First-principles data

Q: What does r²SCAN+rVV10 give for orthorhombic SiP (Cmc21)?
A: The square root of the per-axis mean-square displacement (MSD) of Si at 298 K is 0.094 Å and the square root of the per-axis mean-square displacement (MSD) of P at 298 K is 0.097 Å.

Task: estimate the r²SCAN+U result for BaFeO4Y (Pnma, orthorhombic).
Answer: square root of the per-axis mean-square displacement (MSD) of Ba at 298 K 0.080 Å, square root of the per-axis mean-square displacement (MSD) of Y at 298 K 0.062 Å, square root of the per-axis mean-square displacement (MSD) of Fe at 298 K 0.063 Å and square root of the per-axis mean-square displacement (MSD) of O at 298 K 0.082 Å

Q: What does r²SCAN+U give for CoCuF6Zn (C2/c, monoclinic)?
A: The square root of the per-axis mean-square displacement (MSD) of Cu at 298 K is 0.083 Å, the square root of the per-axis mean-square displacement (MSD) of Zn at 298 K is 0.093 Å, the square root of the per-axis mean-square displacement (MSD) of Co at 298 K is 0.089 Å and the square root of the per-axis mean-square displacement (MSD) of F at 298 K is 0.104 Å.

Task: estimate the r²SCAN result for pyrite-type GeN2.
Answer: square root of the per-axis mean-square displacement (MSD) of Ge at 298 K 0.045 Å and square root of the per-axis mean-square displacement (MSD) of N at 298 K 0.051 Å

Task: estimate the r²SCAN result for Nb4N5 (I4/m).
Answer: square root of the per-axis mean-square displacement (MSD) of Nb at 298 K 0.060 Å and square root of the per-axis mean-square displacement (MSD) of N at 298 K 0.062 Å

Task: estimate the r²SCAN result for MgAl2GeN4 (I-42m).
Answer: square root of the per-axis mean-square displacement (MSD) of Mg at 298 K 0.066 Å, square root of the per-axis mean-square displacement (MSD) of Al at 298 K 0.058 Å, square root of the per-axis mean-square displacement (MSD) of Ge at 298 K 0.053 Å and square root of the per-axis mean-square displacement (MSD) of N at 298 K 0.062 Å

Task: estimate the r²SCAN result for InSe2O5F (C2221).
Answer: square root of the per-axis mean-square displacement (MSD) of In at 298 K 0.094 Å, square root of the per-axis mean-square displacement (MSD) of Se at 298 K 0.099 Å, square root of the per-axis mean-square displacement (MSD) of O at 298 K 0.128 Å and square root of the per-axis mean-square displacement (MSD) of F at 298 K 0.130 Å

Q: What does r²SCAN give for α-Hf2O(PO4)2 (C2/m)?
A: The square root of the per-axis mean-square displacement (MSD) of Hf at 298 K is 0.062 Å, the square root of the per-axis mean-square displacement (MSD) of P at 298 K is 0.066 Å and the square root of the per-axis mean-square displacement (MSD) of O at 298 K is 0.093 Å.

Task: estimate the r²SCAN result for aluminium cyclohexaphosphate (AlO9P3).
Answer: square root of the per-axis mean-square displacement (MSD) of Al at 298 K 0.071 Å, square root of the per-axis mean-square displacement (MSD) of P at 298 K 0.073 Å and square root of the per-axis mean-square displacement (MSD) of O at 298 K 0.099 Å

Task: estimate the r²SCAN result for Cu3GeO4 (Pmn21, orthorhombic).
Answer: square root of the per-axis mean-square displacement (MSD) of Cu at 298 K 0.117 Å, square root of the per-axis mean-square displacement (MSD) of Ge at 298 K 0.086 Å and square root of the per-axis mean-square displacement (MSD) of O at 298 K 0.103 Å

Q: What does r²SCAN+U give for Bi2FeInO6 (R3)?
A: The square root of the per-axis mean-square displacement (MSD) of Bi at 298 K is 0.087 Å, the square root of the per-axis mean-square displacement (MSD) of Fe at 298 K is 0.077 Å, the square root of the per-axis mean-square displacement (MSD) of In at 298 K is 0.076 Å and the square root of the per-axis mean-square displacement (MSD) of O at 298 K is 0.094 Å.

Task: estimate the r²SCAN result for BaCdO2 (Pnma, orthorhombic).
Answer: square root of the per-axis mean-square displacement (MSD) of Ba at 298 K 0.084 Å, square root of the per-axis mean-square displacement (MSD) of Cd at 298 K 0.085 Å and square root of the per-axis mean-square displacement (MSD) of O at 298 K 0.096 Å

Task: estimate the r²SCAN result for O2STb2 (P-3m1, trigonal).
Answer: square root of the per-axis mean-square displacement (MSD) of Tb at 298 K 0.062 Å, square root of the per-axis mean-square displacement (MSD) of O at 298 K 0.073 Å and square root of the per-axis mean-square displacement (MSD) of S at 298 K 0.073 Å

Q: What does r²SCAN give for LaZn2 (Imma, orthorhombic)?
A: The square root of the per-axis mean-square displacement (MSD) of La at 298 K is 0.111 Å and the square root of the per-axis mean-square displacement (MSD) of Zn at 298 K is 0.112 Å.

Task: estimate the r²SCAN+U result for CrTiWO6 (P42nm).
Answer: square root of the per-axis mean-square displacement (MSD) of Cr at 298 K 0.054 Å, square root of the per-axis mean-square displacement (MSD) of Ti at 298 K 0.068 Å, square root of the per-axis mean-square displacement (MSD) of W at 298 K 0.054 Å and square root of the per-axis mean-square displacement (MSD) of O at 298 K 0.069 Å

Task: estimate the r²SCAN result for AsIrTe (P213, cubic).
Answer: square root of the per-axis mean-square displacement (MSD) of Ir at 298 K 0.052 Å, square root of the per-axis mean-square displacement (MSD) of As at 298 K 0.058 Å and square root of the per-axis mean-square displacement (MSD) of Te at 298 K 0.056 Å

Task: estimate the r²SCAN+U+rVV10 result for molysite (Cl3Fe).
Answer: square root of the per-axis mean-square displacement (MSD) of Fe at 298 K 0.125 Å and square root of the per-axis mean-square displacement (MSD) of Cl at 298 K 0.134 Å

Q: What does r²SCAN give for Sc5Sn3 (P63/mcm)?
A: The square root of the per-axis mean-square displacement (MSD) of Sc at 298 K is 0.087 Å and the square root of the per-axis mean-square displacement (MSD) of Sn at 298 K is 0.081 Å.

Task: estimate the r²SCAN result for B2BiCaGaO7 (Cmm2, orthorhombic).
Answer: square root of the per-axis mean-square displacement (MSD) of Ca at 298 K 0.078 Å, square root of the per-axis mean-square displacement (MSD) of Bi at 298 K 0.082 Å, square root of the per-axis mean-square displacement (MSD) of Ga at 298 K 0.063 Å, square root of the per-axis mean-square displacement (MSD) of B at 298 K 0.069 Å and square root of the per-axis mean-square displacement (MSD) of O at 298 K 0.081 Å

Q: What does r²SCAN give for Sc2WO6 (P42/mnm)?
A: The square root of the per-axis mean-square displacement (MSD) of Sc at 298 K is 0.072 Å, the square root of the per-axis mean-square displacement (MSD) of W at 298 K is 0.058 Å and the square root of the per-axis mean-square displacement (MSD) of O at 298 K is 0.076 Å.

Task: estimate the r²SCAN result for FLa2NSe (C2/m, monoclinic).
Answer: square root of the per-axis mean-square displacement (MSD) of La at 298 K 0.083 Å, square root of the per-axis mean-square displacement (MSD) of N at 298 K 0.088 Å, square root of the per-axis mean-square displacement (MSD) of Se at 298 K 0.110 Å and square root of the per-axis mean-square displacement (MSD) of F at 298 K 0.099 Å

Task: estimate the r²SCAN result for CuSn3Zr5 (P63/mcm, hexagonal).
Answer: square root of the per-axis mean-square displacement (MSD) of Zr at 298 K 0.080 Å, square root of the per-axis mean-square displacement (MSD) of Cu at 298 K 0.126 Å and square root of the per-axis mean-square displacement (MSD) of Sn at 298 K 0.078 Å

Task: estimate the r²SCAN result for V4Fe2Si5 (Ibam).
Answer: square root of the per-axis mean-square displacement (MSD) of V at 298 K 0.062 Å, square root of the per-axis mean-square displacement (MSD) of Fe at 298 K 0.065 Å and square root of the per-axis mean-square displacement (MSD) of Si at 298 K 0.064 Å

Q: What does r²SCAN give for B6BrCs3H12Se4 (P63mc, hexagonal)?
A: The square root of the per-axis mean-square displacement (MSD) of Cs at 298 K is 0.179 Å, the square root of the per-axis mean-square displacement (MSD) of B at 298 K is 0.160 Å, the square root of the per-axis mean-square displacement (MSD) of H at 298 K is 0.225 Å, the square root of the per-axis mean-square displacement (MSD) of Se at 298 K is 0.152 Å and the square root of the per-axis mean-square displacement (MSD) of Br at 298 K is 0.173 Å.

Task: estimate the r²SCAN result for MgO6Si2Zn (C2/c, monoclinic).
Answer: square root of the per-axis mean-square displacement (MSD) of Mg at 298 K 0.077 Å, square root of the per-axis mean-square displacement (MSD) of Zn at 298 K 0.081 Å, square root of the per-axis mean-square displacement (MSD) of Si at 298 K 0.064 Å and square root of the per-axis mean-square displacement (MSD) of O at 298 K 0.083 Å

Task: estimate the r²SCAN+rVV10 result for CrNbS5 (P21/m, monoclinic).
Answer: square root of the per-axis mean-square displacement (MSD) of Cr at 298 K 0.090 Å, square root of the per-axis mean-square displacement (MSD) of Nb at 298 K 0.074 Å and square root of the per-axis mean-square displacement (MSD) of S at 298 K 0.089 Å

Task: estimate the r²SCAN result for O12Sr4TiZr3 (P-1, triclinic).
Answer: square root of the per-axis mean-square displacement (MSD) of Sr at 298 K 0.092 Å, square root of the per-axis mean-square displacement (MSD) of Zr at 298 K 0.060 Å, square root of the per-axis mean-square displacement (MSD) of Ti at 298 K 0.073 Å and square root of the per-axis mean-square displacement (MSD) of O at 298 K 0.094 Å

Q: What does r²SCAN give for MgNa2O4Si (Pc, monoclinic)?
A: The square root of the per-axis mean-square displacement (MSD) of Na at 298 K is 0.114 Å, the square root of the per-axis mean-square displacement (MSD) of Mg at 298 K is 0.083 Å, the square root of the per-axis mean-square displacement (MSD) of Si at 298 K is 0.073 Å and the square root of the per-axis mean-square displacement (MSD) of O at 298 K is 0.098 Å.

Q: What does r²SCAN give for Ca2Cu2S5Zr (C2/m, monoclinic)?
A: The square root of the per-axis mean-square displacement (MSD) of Ca at 298 K is 0.127 Å, the square root of the per-axis mean-square displacement (MSD) of Cu at 298 K is 0.113 Å, the square root of the per-axis mean-square displacement (MSD) of Zr at 298 K is 0.091 Å and the square root of the per-axis mean-square displacement (MSD) of S at 298 K is 0.094 Å.

Task: estimate the r²SCAN result for chlorothionite Cl2CuK2O4S.
Answer: square root of the per-axis mean-square displacement (MSD) of K at 298 K 0.154 Å, square root of the per-axis mean-square displacement (MSD) of Cu at 298 K 0.157 Å, square root of the per-axis mean-square displacement (MSD) of S at 298 K 0.124 Å, square root of the per-axis mean-square displacement (MSD) of Cl at 298 K 0.154 Å and square root of the per-axis mean-square displacement (MSD) of O at 298 K 0.155 Å

Q: What does r²SCAN+rVV10 give for Al2SbTe4 (P4/nnc)?
A: The square root of the per-axis mean-square displacement (MSD) of Al at 298 K is 0.119 Å, the square root of the per-axis mean-square displacement (MSD) of Sb at 298 K is 0.127 Å and the square root of the per-axis mean-square displacement (MSD) of Te at 298 K is 0.119 Å.

Q: What does r²SCAN give for AgB3O5 (Pna21)?
A: The square root of the per-axis mean-square displacement (MSD) of Ag at 298 K is 0.108 Å, the square root of the per-axis mean-square displacement (MSD) of B at 298 K is 0.069 Å and the square root of the per-axis mean-square displacement (MSD) of O at 298 K is 0.076 Å.